Simulation summary

With RPBE//r2SCAN+rVV10, we obtain for bare buckled-dimer Si(100), p(2×2) cell, following hydrogen adsorption to 13.5 × 10¹⁴ cm⁻² (1.18 nm² cell) (remark: a rebuilt layer, which a real surface needn't reach; r2SCAN+rVV10 missed its lab check on level shifts) a vacuum-level shift ΔE_vac from the unmodified surface, with the slab-interior potential as reference of -0.28 eV.

With RPBE//r2SCAN+rVV10, we obtain for hydroxylated m-HfO2 (-111) surface, terminal OH density 2.3 nm⁻² and bridging OH density 2.3 nm⁻², following replacement of 0.8 OH nm⁻² by F (1.31 nm² cell) a vacuum-level shift ΔE_vac from the unmodified surface, with the slab-interior potential as reference of -0.05 eV.

With rev-vdW-DF2//r2SCAN+rVV10, we obtain for AlN(10-10), with one F on each top Al and one H on each top N, after adsorbing 1.1 HF per nm² (0.93 nm² cell) a vacuum-level shift ΔE_vac from the unmodified surface, with the slab-interior potential as reference of 0.02 eV.

Calculations on a rearranged form of bare β-Si3N4(0001), after replacing 2 N by 3 O at 0.7 places per nm² (1.50 nm² cell) with HSE06//r2SCAN+rVV10 yield a vacuum-level shift ΔE_vac from the unmodified surface, with the slab-interior potential as reference of 0.07 eV.